Computed values

DFT-r2SCAN gives PtSbTe [P213] an E_form of -0.43 eV/atom. r2SCANh predicts that ordered Cd0.5Zn0.5Te [I-42d, #122] has a V/N of 31.6 Å³ per atom.